DFT results

Q: What does HSE06@PBE give for cubic double perovskite Cs2NaBiF6?
A: The calculated bandgap energy is 6.46 eV.

Q: What does PBE0@PBE give for Y2GeSiO7 in Cm?
A: The calculated lowest direct bandgap is 7.128 eV.

Task: estimate the GGA-PBE result for HfZrTi2N4 in Cmmm (+4.5% biaxial strain in the (001) plane).
Answer: density of states within about 0.2 eV of the Fermi energy 0.478 states/eV per atom, E(ε) − E(0) 65.97 meV atom⁻¹ and average in-plane stress (σ_xx + σ_yy)/2 (tensile > 0) 20.23 GPa

Task: estimate the r2SCAN+rVV10 result for PbCaHf2O6 in #123.
Answer: heat of formation -3.15 eV per atom

Q: What does GGA-PBEsol give for Hf2VN3 in #164 (+1.2% (11-20) biaxial strain)?
A: The average volume per atom is 10.5 Å3/atom.

Q: What does GGA-PBE give for HfZr2Nb2N5 in #160 (-0.5% uniaxial deformation along [0001])?
A: The average volume per atom is 11.5 Å3/atom.

Q: What does DFT-LDA give for manganese metagermanate ilmenite (remark: doubtful)?
A: The hole conductivity effective mass (directional harmonic mean) is 2.335 m₀.

Task: estimate the GGA-PBE result for Co3NiSi4 in #146 (at 12 GPa).
Answer: lattice parameter along the a axis 6.173 Å, c lattice constant 7.597 Å, volumetric mass density 6.910 g/cm3, average nearest-neighbor distance ⟨d_NN⟩ 2.293 Å, min. Ni–1NN distance 2.317 Å and longest Ni bond length in the first coordination shell 2.691 Å